Calculated properties

formula  symmetry  method  result
CsSb2Cl7  No. 2  r2SCAN+rVV10  average Bader volume per Cs atom 37.3 Å³; average Bader volume per Sb atom 21.0 Å³; average Bader volume per Cl atom 32.0 Å³
LaMg2Cu2Ge2  No. 166  r²SCAN  wavelength of the reflectance dip 550 nm; reflectance at the dip 39 %
Cs2RbRh3F12  R-3m  r²SCAN  density of states effective mass for electrons 12 m₀; N_C (300 K) 9.9e+20 per cm³; energy offset of the second conduction band from the first 0.00 eV; m_h* 10 m₀; valence-band density-of-states effective mass 14 m₀; hole effective density of states (Nv) at room temperature 1.3e+21 per cm³
W2Ru3Ga  No. 123  r²SCAN  ε″ (interband, 3 eV) 22; ε″ (interband, 5 eV) 15
Cs3Rb(SeO3)2  P-3m1  r2SCAN+rVV10  distance to the convex hull 0.0 meV/atom; cohesive energy 3.79 eV/atom; ρ_calc 4.40 g cm⁻³
RbAg2As3Se6  No. 14  r2SCAN+rVV10  As–Se nearest-neighbor distance 2.36 Å; Ag–Se nearest-neighbor distance 2.57 Å; Rb–Se nearest-neighbor distance 3.52 Å
NpO2  Fm-3m  r²SCAN  saturation magnetic polarisation J_s 0.87 T
La3CuGe2  No. 62  r²SCAN  La 5d partial density of states at the Fermi level per eV per La atom 0.59; La 4f partial density of states at the Fermi level per eV per La atom 0.054; Cu 3d partial density of states at the Fermi level per eV per Cu atom 0.064; Ge 4s partial density of states at the Fermi level per eV per Ge atom 0.008; Ge 4p partial density of states at the Fermi level per eV per Ge atom 0.13